rhombohedral Mn5O8 (space group R-3m) by DFT (PBEsol) -> a-axis length 5.689 angstrom, lattice constant c 14.25 angstrom